r2SCAN+rVV10 gives C24H20Cl2O2 (P-1) a mean C Bader volume of 9.7 Å^3, a mean H Bader volume of 6.4 Å^3, a mean O Bader volume of 18.4 Å^3 and a mean Cl Bader volume of 29.0 Å^3.
r2SCAN+rVV10 gives Cs2NaInI6 (Fm-3m, no. 225) a mean Cs Bader volume of 43.2 Å^3, a mean Na Bader volume of 9.5 Å^3, a mean In Bader volume of 17.1 Å^3 and a mean I Bader volume of 52.2 Å^3.
DFT-r2SCAN gives Rh2B (Fdd2) a mean Rh Bader volume of 14.4 Å^3 and a mean B Bader volume of 6.5 Å^3.
r2SCAN+rVV10 gives RbNbCl6 (C2/c, no. 15) a mean Rb Bader volume of 27.6 Å^3, a mean Nb Bader volume of 10.7 Å^3 and a mean Cl Bader volume of 29.1 Å^3.